Within r2SCAN+rVV10, the etch step (*O)2SiF2 + CH3F(g) → (*O)SiF3 + *OCH3 (CH3F breaking the Si-O back bond; once the site has reacted with 1 HF) on amorphous SiO2 with 4.1 OH per nm² (at the Si that starts bonded to F at 1.57, F at 1.58, O at 1.60 and O at 1.61 Å, whose 1.61 Å bond breaks, 1.45 nm² cell) (remark: one patch of a glass that a learned potential made; one site of one small amorphous model; the surface is metastable, as it has a lower form) is found to have a change in the cell's outward dipole (with the products adsorbed, from the surface before the step) of 0.05 e Å.
The etch step (*Si)SiF3 + *Si-F → *Si-*Si + SiF4(g) (SiF4 leaving, with a neighbour's F; once the site has reacted with 2 F2) on slab of Si(110) whose top-layer atoms are each capped with one F (1.25 nm² supercell) was studied in r2SCAN+rVV10 (remark: may include the relief of strain in an etched pit), where its change in the cell's outward dipole (after the step, with any gaseous product gone, from the surface before the step) equals 0.10 e Å.